[r²SCAN] La3Ag4Si4 in Immm: resistivity × MFP, worst axis = 61.7 ×10⁻¹⁶ Ω m²
[r²SCAN] NiCu3 in Pmmm: resistivity × MFP, worst axis = 9.00 ×10⁻¹⁶ Ω m²
[r2SCAN+rVV10] Ba6InN in C2/m: resistivity × MFP, worst axis = 98.2 ×10⁻¹⁶ Ω m², transport spin polarisation = 94 %
[r²SCAN] Ti6CoNi5 in C2/m: resistivity × MFP, worst axis = 27.0 ×10⁻¹⁶ Ω m², transport spin polarisation = -32 %
[r²SCAN] Hf2VB6 in P6/mmm: resistivity × MFP, worst axis = 22.6 ×10⁻¹⁶ Ω m²
[r²SCAN] Cs2EuV4O12 in P4/mmm: resistivity × MFP, worst axis = 190 ×10⁻¹⁶ Ω m², transport spin polarisation = 99 %
[r²SCAN] Hf3NiIr2Ga2Al in Amm2: resistivity × MFP, worst axis = 136 ×10⁻¹⁶ Ω m²
[r²SCAN] CaSc2Au2 in P4/mbm: resistivity × MFP, worst axis = 26.9 ×10⁻¹⁶ Ω m²
[r2SCAN+rVV10] Sr3PdBi3 in C2/m: resistivity × MFP, worst axis = 84.3 ×10⁻¹⁶ Ω m²
[r2SCAN+rVV10] Fr3MoS4 in Pmmn: resistivity × MFP, worst axis = 438 ×10⁻¹⁶ Ω m², transport spin polarisation = 100 %
[r²SCAN] Mg in P6_3/mmc: resistivity × MFP, worst axis = 10.7 ×10⁻¹⁶ Ω m²
[r²SCAN] Sr2IrCuC in P4/mmm: resistivity × MFP, worst axis = 67.3 ×10⁻¹⁶ Ω m²
[r²SCAN] LaCoIrSn2 in P4/nmm: resistivity × MFP, worst axis = 66.8 ×10⁻¹⁶ Ω m²
[r²SCAN] CuTiS2 in R3m: resistivity × MFP, worst axis = 108 ×10⁻¹⁶ Ω m², transport spin polarisation = 20 %
[r²SCAN] Sr3InSn3 in C2/m: resistivity × MFP, worst axis = 114 ×10⁻¹⁶ Ω m²
[r²SCAN] Ba2AgZn4Si3 in P-4m2: resistivity × MFP, worst axis = 43.0 ×10⁻¹⁶ Ω m²
[r²SCAN] Sc5InGa3 in P6_3/mcm: resistivity × MFP, worst axis = 38.3 ×10⁻¹⁶ Ω m², transport spin polarisation = 0.0 %
[r²SCAN] ScHf2Rh2 in Cmcm: resistivity × MFP, worst axis = 47.4 ×10⁻¹⁶ Ω m²
[r²SCAN] Sr2Pt2Au in C2/c: resistivity × MFP, worst axis = 41.1 ×10⁻¹⁶ Ω m²
[r²SCAN] LaFeNiP2 in I-4m2: resistivity × MFP, worst axis = 28.4 ×10⁻¹⁶ Ω m²
[r²SCAN] CaMg8Cu4 in I4/mmm: resistivity × MFP, worst axis = 13.7 ×10⁻¹⁶ Ω m²
[r²SCAN] Ca3La2Au2 in C2/m: resistivity × MFP, worst axis = 56.7 ×10⁻¹⁶ Ω m²
[r²SCAN] Y2Ir3Al9 in Cmcm: resistivity × MFP, worst axis = 41.5 ×10⁻¹⁶ Ω m²
[r²SCAN] V2Fe3Rh3 in Pmmm: resistivity × MFP, worst axis = 13.5 ×10⁻¹⁶ Ω m², transport spin polarisation = -31 %